First-principles data

When the reaction C4H10O3P* → C4H9* + HO3P* at a full inhibitor layer of butylphosphonic acid (bound by BuPO3H2 → PC4H10O3* + ½ H2; 5.9 per nm²) on bare molybdenum(110) (1.54 nm² cell) is calculated with transition-state theory on rev-vdW-DF2//r2SCAN+rVV10 (remark: r2SCAN+rVV10 missed its lab check on layers' densities and losses; a lower path may exist; a structure isn't fully relaxed; other bonds change too; with estimated vibrations), the log10[k₊ (s⁻¹)] for the forward reaction at 250 °C is -36.2.
We ran transition-state theory on HSE06-D3(BJ)//r2SCAN+rVV10 on the reaction C2H5O* → C2H4 + OH* at a full inhibitor layer of ethanol (bound by EtOH + OH* → C2H5O* + H2O; 3.4 per nm²) on OH-terminated amorphous SiO<sub>2</sub> (4.1 OH nm⁻²) (1.45 nm² cell) (remark: r2SCAN+rVV10 missed its lab check on layers' densities and losses; one patch of a glass that a learned potential made; the slab has a lower form; with estimated vibrations) and found that its log10[k₊ (s⁻¹)] for the forward reaction at 250 °C is -12.1.
We ran transition-state theory on rev-vdW-DF2//r2SCAN+rVV10 on the reaction C4H10N* → C4H9* + HN* at a full inhibitor layer of butylamine (bound by BuNH2 → C4H10N* + ½ H2; 6.1 per nm²) on bare copper(111) (1.48 nm² cell) (remark: r2SCAN+rVV10 missed its lab check on layers' densities and losses; with estimated vibrations) and found that its log10[k₊ (s⁻¹)] for the forward reaction at 250 °C is -5.9.
We ran transition-state theory on optB88-vdW//r2SCAN+rVV10 on the reaction C2H5O* → C2H4 + O* + H* at a full inhibitor layer of ethanol (bound by EtOH + OH* → C2H5O* + H2O; 3.4 per nm²) on native oxide of tungsten, modeled as amorphous WO<sub>3</sub> with 4.1 OH per nm² (1.46 nm² cell) (remark: r2SCAN+rVV10 missed its lab check on layers' densities and losses; a lower path may exist; may be too low, as electrons probably enter the slab's coarsely sampled conduction band; one patch of a glass that a learned potential made; with estimated vibrations) and found that its log10[k₊ (s⁻¹)] for the forward reaction at 250 °C is -1.4.
We ran transition-state theory on HSE06-D3(BJ)//r2SCAN+rVV10 on the reaction C4H9S* → C4H8 + S* + H* at a full inhibitor layer of butanethiol (bound by BuSH + OH* → C4H9S* + H2O; 3.0 per nm²) on hydroxylated ZrO<sub>2</sub>(-111) in the monoclinic phase, with 4.5 bridging OH/nm² (1.33 nm² cell) (remark: r2SCAN+rVV10 missed its lab check on layers' densities and losses; with estimated vibrations) and found that its log10[k₊ (s⁻¹)] for the forward reaction at 250 °C is -8.7.
We ran transition-state theory on optB88-vdW//r2SCAN+rVV10 on the reaction C4H9S* → C4H8 + S* + H* at a full inhibitor layer of butanethiol (bound by BuSH + OH* → C4H9S* + H2O; 2.7 per nm²) on OH-terminated amorphous TiO<sub>2</sub> (4.1 OH nm⁻²) (1.46 nm² cell) (remark: r2SCAN+rVV10 missed its lab check on layers' densities and losses; one patch of a glass that a learned potential made; with estimated vibrations) and found that its log10[k₊ (s⁻¹)] for the forward reaction at 250 °C is -5.4.
We ran transition-state theory on rev-vdW-DF2//r2SCAN+rVV10 on the reaction C4H7O2* + H* → nPrCOOH at a full inhibitor layer of butanoic acid (bound by nPrCOOH + NH2* → C4H7O2* + NH3; 4.3 per nm²) on amorphous Si3N4 with 4.3 NH2 and 4.3 NH per nm² (1.16 nm² cell) (remark: r2SCAN+rVV10 missed its lab check on layers' densities and losses; a higher saddle may lie on the way; its edge-sharing tetrahedra may be unusually reactive; one patch of a glass that a learned potential made; the slab has a lower form; with estimated vibrations) and found that its log10[k₊ (s⁻¹)] for the forward reaction at 250 °C is -10.9.
When the reaction C5H13O3Si* + H* → C5H14O3Si at a full inhibitor layer of trimethoxy(propyl)silane (bound by Si(nPr)(OMe)3 + H* → SiC5H13O2* + CH4O; 1.8 per nm²) on H/O/TiN(111) with a full O layer on the next-layer N sites and an H:O ratio of 1:3, H sitting on O (1.62 nm² cell) is calculated with transition-state theory on optB88-vdW//r2SCAN+rVV10 (remark: r2SCAN+rVV10 missed its lab check on layers' densities and losses; with estimated vibrations), the log10[k₊ (s⁻¹)] for the forward reaction at 250 °C is -2.8.
We ran transition-state theory on HSE06-D3(BJ)//r2SCAN+rVV10 on the reaction C5H13O2Si* + H* → C3H8 + C2H6O2Si* at a full inhibitor layer of trimethoxy(propyl)silane (bound by Si(nPr)(OMe)3 + H* → SiC5H13O2* + CH4O; 2.5 per nm²) on OH-terminated amorphous HfO<sub>2</sub> (6.7 OH nm⁻²) (1.19 nm² cell) (remark: r2SCAN+rVV10 missed its lab check on layers' densities and losses; one patch of a glass that a learned potential made; with estimated vibrations) and found that its log10[k₊ (s⁻¹)] for the forward reaction at 250 °C is -7.9.
We ran transition-state theory on optB88-vdW//r2SCAN+rVV10 on the reaction C4H9S* → C4H8 + S* + H* at a full inhibitor layer of butanethiol (bound by BuSH + OH* → C4H9S* + H2O; 5.2 per nm²) on OH-terminated amorphous InGaZnO<sub>4</sub> (6.9 OH nm⁻²) (1.16 nm² cell) (remark: r2SCAN+rVV10 missed its lab check on layers' densities and losses; one patch of a glass that a learned potential made; other bonds change too; the slab has a lower form; with estimated vibrations) and found that its log10[k₊ (s⁻¹)] for the forward reaction at 250 °C is -3.9.
We ran transition-state theory on HSE06-D3(BJ)//r2SCAN+rVV10 on the reaction C5H13O2Si* + H* → C3H8 + C2H6O2Si* at a full inhibitor layer of trimethoxy(propyl)silane (bound by Si(nPr)(OMe)3 + H* → SiC5H13O2* + CH4O; 1.6 per nm²) on OH-terminated amorphous Ta<sub>2</sub>O<sub>5</sub> (4.7 OH nm⁻²) (1.27 nm² cell) (remark: r2SCAN+rVV10 missed its lab check on layers' densities and losses; one patch of a glass that a learned potential made; the slab has a lower form; with estimated vibrations) and found that its log10[k₊ (s⁻¹)] for the forward reaction at 250 °C is -4.4.